{"formula": "decomposition of surface-bound SiH2 to surface-bound SiH and hydrogen adatom on Mo(111)", "xc": "RPBE//rev-vdW-DF2", "remark": "not checked against measurements", "energy change of the surface reaction, each species adsorbed on its own [eV]": -0.33}
{"formula": "the reaction Ru(cymene)(chd)* → Ru(cyclo[CH2CHCHCHCHCH])(cymene)* + H* on Ru(10-15)", "case": "chd: 1,3-cyclohexadiene, cymene: p-cymene", "xc": "rev-vdW-DF2", "remark": "this method puts whole depositions too far uphill", "energy change of the surface reaction, each species adsorbed on its own [eV]": -0.57}